DFT results

Compound; Symmetry; Case; Method; Remark; Result
Y,Ge-codoped t-Hf₀.₅Zr₀.₅O₂ (P42/nmc) with 12.5% Y and 6.25% Ge on the cation sublattice and 3.12% of O sites vacant for charge compensation; -; stress-free, one quasi-random Hf13Zr13Y4Ge2O62 cell; DFT-HSE06; "not checked against measurements; the tetragonal cell is distorted, and is tetragonal only on average"; "pseudocubic short-axis length 5.096 Å; intermediate-length cell edge in the pseudocubic setting 5.112 Å; long-axis lattice parameter of the pseudocubic cell 5.173 Å"
beta-Ga2O3; C2/m; interstitial C, charge +3, spin 1/2, about Cs symmetry, nucleus: Ga with 6 O at 1.87 to 2.16 Å, 2.56 Å from the atom with the most spin; DD-PBE0 on HSE06 geometries; this charge is never the stable one; spin-up minus spin-down electron count in the atom's Voronoi cell 0.011 electrons
Gd-doped tetragonal (P42/nmc) Hf₀.₅Zr₀.₅O₂ with Gd on 12.5% of cation sites and compensating vacancies on 3.12% of O sites; -; clamped to the polar phase's (001) plane at +2% biaxial strain, in its own lowest orientation, one quasi-random Hf14Zr14Gd4O62 cell; DFT-PBEsol; "not checked against measurements; the tetragonal cell is distorted, and is tetragonal only on average"; "pseudocubic short-axis length 5.053 Å; intermediate-length cell edge in the pseudocubic setting 5.182 Å; long-axis lattice parameter of the pseudocubic cell 5.362 Å"
copper (100) surface with a quarter of its top-layer atoms replaced by germanium; -; -; RPBE; the added element's arrangement is assumed; work function φ 4.33 eV
gaseous Ir(MeCp); -; -; PBE0-D3(BJ)//ωB97X-D3(BJ); strong spin-orbit coupling is left out; singlet–triplet splitting E(S) − E(T) 25.1 kJ mol⁻¹
*CCCHO → *CHCC + *O over Rh(211); -; -; harmonic transition-state theory on optB88-vdW//rev-vdW-DF2; the same calculation in rev-vdW-DF2 missed its lab check on barriers; "log₁₀ of the forward rate constant k_f (s⁻¹) at 200 °C 2.0; log₁₀ of the forward rate constant k_f (s⁻¹) at 300 °C 3.9; log₁₀ of the forward rate constant k_f (s⁻¹) at 400 °C 5.2; log10 of the reverse rate coefficient in s⁻¹ per surface site at 300 °C, for unit coverages of the reacting species 1.9"
gas-phase dissociation MoCpCl(CO)⁺ → MoCl(CO) + Cp⁺; -; -; ωB97M-V//ωB97X-D3(BJ); "not checked against measurements; a ground state's spin is unsure"; dissociation energy at 0 K 5.18 eV
rupture of the Ge–H bond in GeH₃-H on reaction with F⁻ in aqueous medium; -; 3 further explicit waters, etchant at 1 mol/L, direct path with no adduct; ωB97M-V/SMD//B3LYP-D4; "this method missed its lab check; the change with temperature is unreliable; ωB97M-V's barriers for Ge and SiGe are far above those from measured etch rates"; "Gibbs energy of activation at 80 °C taken as the largest increase from the reactants or any preceding minimum 179.0 kJ mol⁻¹; decadic logarithm of the Eyring–Polanyi rate per bond in s⁻¹ at 80 °C with etchant at 1 mol dm⁻³ -13.6"
NO adsorbate on the clean (111) surface of nickel; -; coverage 1.20 per nm², intact; r2SCAN+rVV10; this method missed its lab check; adsorption energy (negative if bound) -2.55 eV
W(110) (clean surface); -; "reaction HfCp(OMe)3 → C8H13HfO3* + H* (by C-H scission; HfCp(OMe)3 = (cyclopentadienyl)trimethoxohafnium) at a full inhibitor layer of acetylacetone (enol) (bound by Hacac → C5H7O2* + ½ H2; 2.7 per nm²), 1.48 nm² cell"; optB88-vdW//r2SCAN+rVV10; not checked against measurements; "TS energy relative to separated reactants 0.86 eV; activation barrier from the adsorbed state 1.64 eV; ΔE_TS = E_TS(with inhibitor) − E_TS(without inhibitor), best site on each surface 3.29 eV; reaction energy to the adsorbed products, relative to the separated reactants 0.24 eV"
4H-SiC; -; Ta atom occupying a C lattice site (Ta_{C}), 4H polytype, quasi-cubic (k) C site, charge +1, Ta relaxed off the site, no free-carrier scattering, 1e20 defects/cm³, averaged over directions; HSE06 (partly with r2SCAN force constants) + T-matrix and Boltzmann transport; "the same calculation in r2SCAN missed its lab check on dopants that give free carriers; the defect's scattering is probably a little low; from a small supercell, whose images affect the defect strongly"; LTC at room temperature with the defect modelled solely by changes in interatomic force constants 204 W/mK
gas-phase dissociative electron attachment e⁻ + isoprene → CH3C(CH2)CCH2⁻ + H; -; parent molecule: 2-methyl-1,3-butadiene; PBE0-D3(BJ)//ωB97X-D3(BJ); not checked against measurements; minimum energy thermochemically required for the reaction at 0 K 3.47 eV
InGaZnO₄ in a low-density amorphous state at 5.24 g/cm³; -; "Zn atom (bonded to 4 O; 3.51 Å from the defect) at interstitial H (charge -1; as H on metal; nearest metals Zn at 1.6 Å, Zn at 2.6 Å, Ga at 2.7 Å, Zn at 3.1 Å and In at 3.1 Å)"; DFT-r2SCAN; "such values missed their lab check; a learned potential made the glass; usually not the lowest form at this charge"; "⁶⁷Zn NQCC (C_Q) 25.4 MHz; electric-field-gradient (EFG) asymmetry η 0.71"
Si₃₀C₁₀O₅₅H₃₀ model of organosilicate glass (SiCOH) with a methyl-to-silicon ratio of 1:3; -; reaction Si-CH3 + HF → Si-F + CH4 of one molecule with one Si-CH3 bond, at one 1.83 Å bond picked for a low product, with the attacked Si bonded to 3 O and 1 C, and the leaving C to 3 H and 1 Si at angles of 110°, 111° and 112° to the bond, at the transition state; r2SCAN+rVV10; the glass is a bond-switching model; "imaginary frequency (rest of the glass fixed) 783 cm^-1; distance between the attacked Si and the leaving C 2.06 Å; d(Si–F) between the attacked atom and the F from the molecule 1.94 Å; distance between the attacking molecule's fluorine and the transferring hydrogen 1.20 Å; C···H distance (leaving atom to transferred atom) 1.33 Å"
sulfur–arsenic neutral-atom pair in isolation; -; lowest electronic state found, relative to the separate atoms; scalar-relativistic LDA; not checked against measurements; "V(r = 1.8 Å) -4.433 eV; V(r = 2 Å) -5.296 eV"
YSi; No. 63; substitutional Si on the Y sublattice paired with a single Y vacancy; DFT-r2SCAN; "this method missed its lab check on diffusion in compounds; a lower path may exist"; "E_m along c 1.57 eV; defect formation energy plus migration barrier along the c axis, stoichiometric crystal at 300 °C 6.11 eV; c-direction migration barrier E_m (reference: lowest metastable intermediate on the path) 1.45 eV"
Si₀.₅Ge₀.₅(100)-(2×1) slab with one H adsorbed on each atom of the surface dimers; -; (dimethylamino)trimethylsilane adsorbed, 1.22 nm² cell; transition-state theory on optB88-vdW//r2SCAN+rVV10; "not checked against measurements; one random arrangement of the alloy"; "log10 of the rate coefficient for molecular desorption in s⁻¹ at 150 °C 10.7; log10 of the rate coefficient for molecular desorption in s⁻¹ at 250 °C 11.9; log10 of the rate coefficient for molecular desorption in s⁻¹ at 350 °C 12.7"
amorphous In-Ga-Zn-O (In:Ga:Zn = 1:3:6); -; "O atom (neighbours Zn at 1.90 Å (which has 4 O), Zn at 1.97 Å (4 O), Zn at 2.00 Å (4 O), Zn at 2.09 Å (5 O); 3.06 Å from the defect) at an O vacancy holding one H (charge -1; as H on metal; the missing O was bonded to 2 Ga and 2 Zn; nearest metals Ga at 1.3 Å, Zn at 1.8 Å, Zn at 2.0 Å, Zn at 3.1 Å and Ga at 3.6 Å)"; HSE06 on r2SCAN geometries; "such values missed their lab check; a learned potential made the glass; metals trap two of the electrons, and in HSE06 such forms are almost never as stable as charge +1; includes a lasting rearrangement of the glass"; "nuclear quadrupole coupling constant C_Q of ¹⁷O 2.12 MHz; electric-field-gradient (EFG) asymmetry η 0.17"
the aqueous equilibrium [Zr(OH)4(H2O)2] + C2H5NO2 ⇌ [Zr(C2H4NO2)(OH)3(H2O)] + 2 H2O; -; ligand, in any protonation state: glycinate; ωB97M-V/C-PCM//B3LYP-D4 with no outer waters; not checked against measurements, and ωB97M-V/SMD's mean absolute error on binding constants is 8.1 log units; decimal logarithm of the equilibrium constant K at 25 °C 9.6
*CH₃CH(CH₂)OH → *CH₂CH(CH₂)OH + *H over Ir(111); -; -; optB88-vdW//rev-vdW-DF2; not checked against measurements; ΔE of reaction with adsorbates at infinite separation -0.26 eV
gaseous TiF⁺; -; triplet, cation of: titanium monofluoride; ωB97M-V//ωB97X-D3(BJ); the singlet is spin-contaminated, so the true gap is probably about twice this; singlet–triplet splitting ΔE_ST (singlet minus triplet, no ZPE) 0.43 eV
ordered Hf₀.₅Zr₀.₅O₂; No. 7; complex of H at an interstitial site and a F atom occupying an O lattice site (Hᵢ–F_{O}), polar orthorhombic phase, Hf and Zr in alternate (001) planes, charge +1, spin 1/2, on the O site with 1 Hf and 2 Zr at a mean 2.11 Å, about C1 symmetry, nucleus: Zr with 6 O at 2.10 to 2.40 Å and 1 F at 2.20 Å, with the most spin; DFT-HSE06; "hardly checked against measurements for such a metal; this charge is never the stable one; the orbital term is left out, and may be large; the isotropic part lacks core polarization"; Zr-91 spin-dipolar hyperfine constant A_dip (A∥ = A_iso + 2A_dip) -13.2 MHz
Si–O bond cleavage in SiF₃-OAs(OH)₂ (a cluster model of As-doped oxide) by OH⁻ in aqueous solution; -; 3 further explicit waters, etchant at 1 mol/L, associative path; ωB97M-V/SMD//B3LYP-D4; "this method missed its lab check; the change with temperature is unreliable"; "Gibbs energy of activation at 80 °C taken as the largest increase from the reactants or any preceding minimum 67.9 kJ mol⁻¹; decadic logarithm of the Eyring–Polanyi rate per bond in s⁻¹ at 80 °C with etchant at 1 mol dm⁻³ 2.8"
V_O near the a-SiO₂/a-InGaZnO₄ interface; -; 0.1 Å into the amorphous SiO2 from interface 2, at a site bonded to 2 In + 1 Si; DFT-HSE06; "one site in one model; a nearby site is lower; a lower state of another sort isn't counted; this method missed its lab check"; defect effective U parameter centered on charge state +1 -1.26 eV